First-principles data

adsorbed Si₃H₈ on tetragonal WSi₂(112) (Si termination, 14.5 F/nm² preadsorbed), cell cross-section 1.24 nm^2 / optB88-vdW//rev-vdW-DF2 (remark: the same calculation in rev-vdW-DF2 missed its lab check on clean surfaces; the surface itself rearranges; the layer rearranges into a lower form than its reference; the layer has a lower arrangement that the search missed; may include a further rebuilding of the surface) / energy of adsorption (negative = exothermic) -0.56 eV / coverage-induced change in adsorption energy from the clean surface (positive if weaker) 0.08 eV
RuCl4 adsorbed on Ru(0001) precovered with 13.8 Al per nm², 1.02 nm² cell / RPBE//rev-vdW-DF2 (remark: the same calculation in rev-vdW-DF2 missed its lab check on clean surfaces) / energy of adsorption (negative = exothermic) -4.18 eV
Ir(MeCp)(cod) adsorbed on Ir(211) precovered with 1.1 (MeCp) per nm², 1.82 nm² cell, cod: 1,5-cyclooctadiene / r2SCAN+rVV10//rev-vdW-DF2 (remark: the same calculation in rev-vdW-DF2 missed its lab check on clean surfaces; an adsorbate's ring lies on the surface, and has nearly left its metal) / energy of adsorption (negative = exothermic) -4.35 eV
SiH₂I₂* on C₆H₆-precovered Si-terminated t-MoSi₂(112) (1.8 C₆H₆ per nm²), cell cross-section 1.65 nm^2 / r2SCAN+rVV10//rev-vdW-DF2 (remark: the same calculation in rev-vdW-DF2 missed its lab check on clean surfaces) / energy of adsorption (negative = exothermic) -0.69 eV
Zr(NEtMe)4 adsorbed on bare GaAs(110), non-dissociative adsorption, θ = 0.55 nm⁻² / r2SCAN+rVV10 (remark: this method missed its lab check) / adsorption energy, defined as E(adsorbate/surface) − E(surface) − E(free adsorbate) -2.10 eV
AlCl₃ adsorbed on the Al-terminated (110) face of Al₃Ta after preadsorption of 3.6 N(CH₃)₂ species per nm², cell cross-section 1.4 nm^2 / r2SCAN+rVV10//rev-vdW-DF2 (remark: the same calculation in rev-vdW-DF2 missed its lab check on clean surfaces) / energy of adsorption (negative = exothermic) -1.97 eV / coverage-induced change in adsorption energy from the clean surface (positive if weaker) 0.46 eV
aniline adsorbed on β-Si3N4(0001) with 6.0 Si-H and 6.0 NH per nm², non-dissociative adsorption, θ = 0.67 nm⁻² / HSE06-D3//r2SCAN+rVV10 (remark: not checked against measurements) / adsorption energy, defined as E(adsorbate/surface) − E(surface) − E(free adsorbate) -0.75 eV
CH3CHO adsorbed on Ni(111) / RPBE//rev-vdW-DF2 (remark: the same calculation in rev-vdW-DF2 missed its lab check) / energy of adsorption (negative = exothermic) 0.13 eV / formation energy w.r.t. CH₄(g) + H₂O(g) + H₂(g) 2.83 eV
MoO2(acac)2 adsorbed on Mo(321) precovered with 1.2 acac per nm², 1.67 nm² cell, acac: acetylacetonate / r2SCAN+rVV10//rev-vdW-DF2 (remark: the same calculation in rev-vdW-DF2 missed its lab check on clean surfaces) / energy of adsorption (negative = exothermic) -7.00 eV
HCOOH(ads) on Rh(211) precovered with cyclopentadienyl (Cp) groups at 1.7 per nm², cell cross-section 1.78 nm^2 / r2SCAN+rVV10//rev-vdW-DF2 (remark: the same calculation in rev-vdW-DF2 missed its lab check on clean surfaces; the search may have missed a lower arrangement of the layer; the slab's lower magnetic state isn't used) / energy of adsorption (negative = exothermic) -1.18 eV
Ru(CO)₅ adsorbed on the Al-terminated (100) face of RuAl after preadsorption of 5.0 C₂H₅ species per nm², cell cross-section 1.61 nm^2 / rev-vdW-DF2 (remark: this method missed its lab check on clean surfaces) / energy of adsorption (negative = exothermic) -0.69 eV / coverage-induced change in adsorption energy from the clean surface (positive if weaker) 1.48 eV
SiMe3(NMe2) adsorbed on Ge(110), with one H on each top Ge atom, non-dissociative adsorption, θ = 0.74 nm⁻² / rev-vdW-DF2//r2SCAN+rVV10 (remark: not checked against measurements) / adsorption energy, defined as E(adsorbate/surface) − E(surface) − E(free adsorbate) -0.42 eV